Computed values

With DFT (r2SCAN), we obtain for Sr3Pt2Ga [Pnma] a net magnetic moment μ of 0.00 μ_B/atom.

Calculations on a Cd2Ge2AsP3(30-1) slab [C2] with DFT (r2SCAN) yield an ionization potential (IP) of 5.30 eV.